With r2SCAN meta-GGA, we obtain for YCu4ZnGa2 (R-3m, no. 166) a N_4d(E_F) of Y in states/(eV·Y atom) of 0.91, a N_3d(E_F) of Cu in states/(eV·Cu atom) of 0.11, a N_3d(E_F) of Zn in states/(eV·Zn atom) of 0.010, a N_4s(E_F) of Ga in states/(eV·Ga atom) of 0.037 and a N_4p(E_F) of Ga in states/(eV·Ga atom) of 0.52. Calculations on SnS (Amm2, no. 38) with r2SCAN+rVV10 yield an electronic DOS at the Fermi energy of 0.041 per eV per atom. With r2SCAN meta-GGA, we obtain for Sc4Ag (I4/mmm) a CIE L* of 75, a color coordinate a* of -3, a CIE b* of 6 and a CIELAB chroma C* of 7. With r2SCAN meta-GGA, we obtain for Au5Sb (C2/m, no. 12) an average Bader volume of Au of 18.8 Å³ and an average Bader volume of Sb of 18.6 Å³. Calculations on K3YU2Te6 (C2/m, no. 12) with r2SCAN+rVV10 yield an enthalpy of formation of -1.4 eV/atom. With r2SCAN meta-GGA, we obtain for La2RhAu3Zn4 (P-4m2, no. 115) a reflectance at 450 nm of 60 %, a reflectance at 550 nm of 53 %, a reflectance at 633 nm of 58 % and a reflectance at 650 nm of 60 %. With r2SCAN+rVV10, we obtain for CuScTe2 (P2/m, no. 10) a Fermi-level density of states g(E_F) in the presence of SOC of 0.03 per eV per atom. Calculations on ordered Hf0.5Zr0.5Si (Pmn2_1, no. 31) with r2SCAN meta-GGA yield a per-atom electron population of the occupied Hf(5d) states of 3.3, a normalized first moment of the occupied Hf 5d projected density of states about E_F of -2.68 eV, a per-atom electron population of the occupied Zr(4d) states of 3.3, a normalized first moment of the occupied Zr 4d projected density of states about E_F of -2.45 eV, a per-atom electron population of the occupied Si(3p) states of 2.9 and a normalized first moment of the occupied Si 3p projected density of states about E_F of -3.95 eV. With r2SCAN+rVV10, we obtain for SnS2O6F2 (P2_1/c, no. 14) a hole mass m_h at 13 degrees from [10−1] of 0.91 mₑ, a m*_h,b of 3.5 mₑ and a hole effective mass at 30° from the a* axis of 3.8 mₑ. Calculations on Y6Ga2Al (Immm, no. 71) with r2SCAN meta-GGA yield an enthalpy of formation of -0.5 eV/atom. With r2SCAN+rVV10, we obtain for C7H7N3O3 (Pmn2_1, no. 31) a hole effective mass along [100] of 16 mₑ. Calculations on ZrCoAl3 (Pnma) with r2SCAN meta-GGA yield an electronic DOS at the Fermi energy of 0.59 per eV per atom. With r2SCAN meta-GGA, we obtain for YCo2Ga (Pmma, no. 51) a closest Co–Co contact distance of 2.41 Å, a minimum cobalt–gallium bond distance d_min of 2.56 Å and a minimum yttrium–cobalt bond distance d_min of 2.82 Å. Calculations on Na8GeO6 (P6_3cm, no. 185) with r2SCAN shifted to the HSE06 gap yield a n_o(589 nm) of 1.63 and a refractive index along the c axis at 589 nm of 1.65. Calculations on CsPbI2Br (I4/mcm, no. 140) with HSE06 hybrid DFT yield a calculated minimum direct band gap of 2.15 eV, a calculated band-gap energy (incl. SOC) of 0.88 eV and a calculated minimum direct band gap with spin-orbit coupling of 0.88 eV. Calculations on YNbPt6 (P4/mmm, no. 123) with r2SCAN meta-GGA yield a CIE L* of 82, a color coordinate a* of -2, a CIE b* of -1 and a CIELAB chroma C* of 2.